Q: What does BEEF-vdW give for Mg4AlGa3Te4Se6 (Cm)?
A: The E_form is -0.70 eV per atom.